With PBEsol, we obtain for a S atom occupying a N lattice site (S_N) (site 2 of 3) in Hf3CN2 (P2/m, monoclinic) (1-in-8 replacement) an electronic DOS in a window of about ±0.4 eV centered on the Fermi energy of 0.267 states/eV per atom.

Calculations on GaMnV2O6 (R3, rhombohedral) with PBE+U yield an electronic DOS in a window of about ±0.4 eV centered on the Fermi energy of 0.260 states/eV per atom, a spin polarization ratio near the Fermi energy of 100 % and a highest spin moment of any atom of 4.232 μ_B.

With LDA, we obtain for Ir2CoPdSi8 (Cmmm, orthorhombic) an electronic DOS in a window of about ±0.4 eV centered on the Fermi energy of 0.273 states/eV per atom and an enthalpy of mixing ΔH_mix from the Cmmm end members PdCo3Si8 and PdIr3Si8 of 9.351 meV/atom.

With optB88-vdW, we obtain for a Si atom occupying a P lattice site (Si_P) (site 3 of 3) in Ga3BP3Sb (Pmm2, orthorhombic) (1-in-12 replacement) an electronic DOS in a window of about ±0.4 eV centered on the Fermi energy of 0.079 states/eV per atom.

With PBEsol, we obtain for Ga3SbS4 (I4/mmm) an electronic DOS in a window of about ±0.4 eV centered on the Fermi energy of 0.381 states/eV per atom.

Calculations on Zn substituting for Pt (next to 3 Ge, 3 Ni, 3 Pt and 1 Si) in Pt3Ni5Ge2Si2 (P3m1) (11.1% Zn) with rSCAN yield an electronic DOS in a window of about ±0.4 eV centered on the Fermi energy of 0.332 states/eV per atom.

With PBEsol, we obtain for Hf3La2CN4 (R-3m, rhombohedral) an electronic DOS in a window of about ±0.4 eV centered on the Fermi energy of 0.226 states/eV per atom.

Calculations on a neutral Sn vacancy (site 3 of 4) in SiSn (P1) (32-atom cell) with PBE yield an electronic DOS in a window of about ±0.4 eV centered on the Fermi energy of 0.190 states/eV per atom.

Calculations on a neutral Cu vacancy in CuRh2S4 (I41/amd) (28-atom cell) with PBEsol yield an electronic DOS in a window of about ±0.4 eV centered on the Fermi energy of 0.567 states/eV per atom.

With PBE, we obtain for Al3Rh2Ir (P-3m1, trigonal) an electronic DOS in a window of about ±0.4 eV centered on the Fermi energy of 0.302 states/eV per atom, a G_VRH of 98.76 GPa, a polycrystalline Young's modulus (Hill) of 255.8 GPa, a highest Γ-point phonon frequency of the simulation cell of 319.5 cm⁻¹, a Drude ħω_p (rms average over x, y and z) of 4.689 eV and an unscreened plasma energy in the basal plane of 4.715 eV.

With r2SCAN, we obtain for NbTaTiC3 (I4mm, tetragonal) an electronic DOS in a window of about ±0.4 eV centered on the Fermi energy of 0.314 states/eV per atom.

With PBE, we obtain for a C atom occupying a N lattice site (C_N) in MoTaN2 (P-3m1, trigonal) (5.56% C-doped) an electronic DOS in a window of about ±0.4 eV centered on the Fermi energy of 0.376 states/eV per atom.

Calculations on a Cd atom occupying a Mg lattice site (Cd_Mg) in HfMgB4 (Pmmm, orthorhombic) (1-in-4 replacement) with PBE yield an electronic DOS in a window of about ±0.4 eV centered on the Fermi energy of 0.198 states/eV per atom.

With r2SCAN+SOC, we obtain for Sn substituting for Nb (14-fold site) in TiNb2Mo4 (Cm) (1 in 8) an electronic DOS in a window of about ±0.4 eV centered on the Fermi energy of 0.725 states/eV per atom.

With vdW-DF-C09, we obtain for Mo2Ta2S5Te3 (Cm, monoclinic) (remark: doubtful) an electronic DOS in a window of about ±0.4 eV centered on the Fermi energy of 0.456 states/eV per atom.

Calculations on an Al atom occupying a Ni lattice site (Al_Ni) in MgCu2-type Ni2Sc (1-in-16 replacement) with PBE yield an electronic DOS in a window of about ±0.4 eV centered on the Fermi energy of 0.779 states/eV per atom.